CCSD(T)//ωB97X-D3(BJ) run on formation of the loosely bound complex Ga(NH3)⁻ and a free H atom by DEA to GaH(NH3) in the gas phase (remark: not checked against measurements) finished: reaction threshold energy from thermochemistry at 0 K = 2.73 eV